DFT results

amorphous 88.9ZnO·11.1Ga2O3 was studied in r2SCAN+rVV10 (remark: a learned potential made the glass; this method failed its lab check; its conductivities tend to be low), where its thermal conductivity at 600 K from Allen-Feldman theory equals 0.839 W m-1 K-1.

Ni in an interstitial position in a-Si40N40O20 (site-averaged) was studied in HSE (remark: this method failed its lab check in oxides; a learned potential made the glass), where its effective on-site correlation energy U at charge +1 equals 1.98 eV.

Within r2SCAN+rVV10, amorphous 60.2SnO2-32.3SiO2-7.5In2O3 (mol%) (remark: a learned potential made the glass; this method failed its lab check; its conductivities tend to be low) is found to have a κ at 300 K in the Allen-Feldman model of 0.646 W m-1 K-1 and a thermal diffusivity κ/(ρc) at 300 K of 0.289 mm²/s.

amorphous 75.8SiO2-15.5P2O5-8.7Al2O3 (mol%) was studied in r2SCAN+rVV10 (remark: a learned potential made the glass; the cells have voids), where its phonon heat capacity C_v(500 K) in the harmonic approximation equals 0.966 kJ/(kg K) and its phonon heat capacity C_v(600 K) in the harmonic approximation equals 1.03 kJ/(kg K).

Within r2SCAN+rVV10, amorphous Ge85Al10La5 oxide (remark: a learned potential made the glass) is found to have a phonon heat capacity C_v(100 K) in the harmonic approximation of 0.218 kJ/(kg K), a phonon heat capacity C_v(150 K) in the harmonic approximation of 0.316 kJ/(kg K), a phonon heat capacity C_v(200 K) in the harmonic approximation of 0.392 kJ/(kg K), a phonon heat capacity C_v(250 K) in the harmonic approximation of 0.453 kJ/(kg K), a phonon heat capacity C_v(300 K) in the harmonic approximation of 0.501 kJ/(kg K) and a phonon heat capacity C_v(400 K) in the harmonic approximation of 0.569 kJ/(kg K).

amorphous 40.7SnO2-19.8Ga2O3-39.5ZnO (mol%) was studied in r2SCAN+rVV10 (remark: a learned potential made the glass), where its phonon heat capacity C_v(100 K) in the harmonic approximation equals 0.190 kJ/(kg K), its phonon heat capacity C_v(150 K) in the harmonic approximation equals 0.279 kJ/(kg K), its phonon heat capacity C_v(200 K) in the harmonic approximation equals 0.348 kJ/(kg K), its phonon heat capacity C_v(250 K) in the harmonic approximation equals 0.400 kJ/(kg K), its phonon heat capacity C_v(300 K) in the harmonic approximation equals 0.438 kJ/(kg K) and its phonon heat capacity C_v(400 K) in the harmonic approximation equals 0.486 kJ/(kg K).

amorphous 57Bi2O3-29.9Al2O3-13.1GeO2 (mol%) was studied in r2SCAN+rVV10 (remark: a learned potential made the glass; this method failed its lab check; its conductivities tend to be low), where its thermal conductivity at 600 K from Allen-Feldman theory equals 0.592 W m-1 K-1.

amorphous 74.2HfO2-14.5Nb2O5-11.3Al2O3 (mol%) was studied in r2SCAN+rVV10 (remark: a learned potential made the glass), where its mean Born effective charge of aluminum equals 3.12 e, its mean Born effective charge of hafnium equals 5.13 e, its mean Born effective charge of niobium equals 5.70 e and its mean Born effective charge of oxygen equals -2.41 e.

amorphous 54.5HfO2-20.1La2O3-9.7Al2O3-15.6ZrO2 (mol%) was studied in r2SCAN+rVV10 (remark: a learned potential made the glass; this method failed its lab check; its conductivities tend to be low), where its thermal conductivity at 100 K from Allen-Feldman theory equals 0.390 W m-1 K-1, its thermal conductivity at 150 K from Allen-Feldman theory equals 0.538 W m-1 K-1, its thermal conductivity at 200 K from Allen-Feldman theory equals 0.648 W m-1 K-1, its thermal conductivity at 250 K from Allen-Feldman theory equals 0.725 W m-1 K-1, its thermal conductivity at 400 K from Allen-Feldman theory equals 0.848 W m-1 K-1 and its thermal conductivity at 500 K from Allen-Feldman theory equals 0.885 W m-1 K-1.

Within r²SCAN, amorphous 71.8SiO2-18.6La2O3-9.6Al2O3 (mol%) (remark: a learned potential made the glass) is found to have a static dielectric constant of 10.126.

Within r2SCAN+rVV10, amorphous 67.5HfO2-20.5Ta2O5-12BaO (mol%) (remark: a learned potential made the glass) is found to have a Cahill-Pohl minimum thermal conductivity at 300 K of 0.82 W m-1 K-1, a Cahill-Pohl lower limit to the thermal conductivity at high T of 0.89 W m-1 K-1, a longitudinal elastic wave speed of 4.29 km s⁻¹ and a shear wave velocity of 2.32 km s⁻¹.

a-Ge26Te16S58 was studied in r2SCAN+rVV10 (remark: a learned potential made the glass), where its density equals 3.28 g/cm3.